Simulation summary

We ran r2SCAN+rVV10 on the ligand transfer F* + CH3COCl → Cl* + CH3COF, which hands Cl to a top Zn atom (originally bonded to 4 F and 1 O) on fluorinated wurtzite ZnO(10-10) with 11.9 F/nm² (lateral cell area of 1.34 nm²) (remark: the surface is metastable, as it has a lower form) and found that its Bader atomic charge of the reacting zinc atom in the transition-state structure is 1.43 e, its Bader atomic charge of the reacting fluorine atom in the transition-state structure is -0.78 e, its Bader atomic charge of the reacting carbon atom in the transition-state structure is 1.27 e and its Bader atomic charge of the reacting chlorine atom in the transition-state structure is -0.56 e.